Calculated properties

With RPBE//rev-vdW-DF2, we obtain for CH3 adsorbed on Ru(0001) precovered with 1.3 dmpd per nm² (1.59 nm² cell, dmpd: 2,4-dimethylpentadienyl) (remark: the same calculation in rev-vdW-DF2 missed its lab check on clean surfaces) an adsorption energy (negative values indicate binding) of -1.60 eV.
Calculations on the reaction O-Sb(OEt)2* + H2S → O-Sb(OEt)(SH)* + EtOH (co-reactant's ligand exchange; following O-H* + Sb(OEt)3 → O-Sb(OEt)2* + EtOH; the grafted Sb is bonded to one O of the surface) on α-cristobalite SiO2(101) with single silanols (one OH per surface Si) at 4.9 per nm² (lateral cell area of 1.63 nm²) with transition-state theory on r2SCAN+rVV10 (remark: this method missed its lab check on barriers) yield a log10 of the rate constant in s⁻¹ from the adsorbed state at 300 °C of 8.1 and a log10 of the rate constant in s⁻¹ from the adsorbed state at 400 °C of 8.5.